Calculated properties

When Fe₂Co₃ (I4/mmm) is calculated with r2SCAN, the surface energy of the lowest termination of the easiest face is 2.43 J/m² and the work function of the lowest termination of the easiest face is 4.78 eV.
When Nb₅Se₂S₂ (C2/m) is calculated with r²SCAN+rVV10, the surface energy of the lowest termination of the easiest face is 0.66 J/m².
We ran r²SCAN+rVV10 on CuMnO₂ (C2/m) and found that its surface energy of the lowest termination of the easiest face is 0.59 J/m².
When ZrRhGe (Pnma) is calculated with r2SCAN, the surface energy of the lowest termination of the easiest face is 1.81 J/m².
We ran r2SCAN on Ti₂MoIn (P4/mmm) and found that its surface energy of the lowest termination of the easiest face is 1.20 J/m² and its work function of the lowest termination of the easiest face is 3.95 eV.
We ran r2SCAN on BaLa₂Ru (Pmmn) and found that its surface energy of the lowest termination of the easiest face is 0.33 J/m² and its work function of the lowest termination of the easiest face is 2.38 eV.
We ran r2SCAN on Ti₂W (P3̄m1) and found that its surface energy of the lowest termination of the easiest face is 2.10 J/m² and its work function of the lowest termination of the easiest face is 4.26 eV.
We ran r2SCAN on Y₃Rh₃Ga₈ (Immm) and found that its surface energy of the lowest termination of the easiest face is 1.17 J/m² and its work function of the lowest termination of the easiest face is 4.26 eV.